platinum indium silicide (Pt6In8Si) in R-3 by PBEsol -> electronic density of states near the Fermi level (within about 0.4 eV) 0.256 states/eV per atom, VRH shear modulus G 45.32 GPa, Hill Young's modulus EH 121.9 GPa, C11 180.0 GPa, C12 109.4 GPa, C13 99.49 GPa
francium mercury fluoride (Fr2HgF6) in Fm-3m, neutral missing Fr atom, 36-atom host supercell, chemical potentials taken from the elemental phases by PBEsol -> E_f 5.82 eV
CoNiCu2 in P3m1, (11-20) surface, 5.0 Å film by r²SCAN -> net magnetic moment μ 0.66 μ_B/atom
niobium rhodium indium antimonide (Nb2Rh2InSb) in I-42d, neutral antisite Rh on the In sublattice, 24-atom host supercell by r²SCAN -> net μ_spin per cell 2.092 μ_B, highest spin magnetic moment among all atomic sites 0.911 μ_B
In4Te2SeS in R3m, Bi substituting for Te (site 1 of 2), 1 in 8 by r2SCAN+rVV10 -> substitution energy 1.52 eV
Y7LuAsP3Te4 in C2/m, far pair by optB88-vdW -> electronic density of states near the Fermi level (within about 0.4 eV) 0.368 states/eV per atom
SrRh2Al2 in P4/nmm, (100) surface, 6.5 Å film by r²SCAN -> E_surf 1.35 J m-2
gamma-MnO2 in C2/m by HSE06 (remark: not the ground state) -> minimum nearest-neighbour distance 1.868 Å
potassium titanium oxide (K2TiO3) in Cmcm, Zr dopant on a Ti site, 1-in-6 replacement by r2SCAN+D3(BJ)-ATM (remark: doubtful: it includes the strain energy of another functional's geometry) -> substitution energy -0.01 eV
Ag2Au6Ga2Sb in Cm by PBEsol -> electronic density of states near the Fermi level (within about 0.4 eV) 0.308 states/eV per atom
HfCo2SiGe in Cmcm by optB88-vdW (remark: doubtful: it includes the strain energy of another functional's geometry) -> ΔH_mix relative to Co2HfSi2 (I4/mmm) and Co2HfGe2 (I4/mmm) 1.480 meV per atom
S in P32 by GW (G0W0@r2SCAN) -> calculated maximum bandgap in the neighbourhood of the Fermi energy 3.408 eV, calculated energy gap between occupied and unoccupied states 3.408 eV; vs experiment: S (orthorhombic, Fddd): band gap = 2.6 eV